Q: What does DFT (r2SCAN) give for an O atom (bonded to 2 Ga and 2 Zn; 3.52 Å from the defect) at an O vacancy (charge +2; the missing O was bonded to 1 Ga and 2 Zn; nearest metals Zn at 2.3 Å, Zn at 2.6 Å, Ga at 2.9 Å, Zn at 3.1 Å and Zn at 3.1 Å) in gallium zinc oxide (amorphous, 1 Ga per 2 Zn) (remark: such values missed their lab check; a learned potential made the glass)?
A: The electric quadrupole coupling constant C_Q of the O-17 nucleus is 1.64 MHz and the asymmetry parameter η of the electric field gradient tensor is 0.66.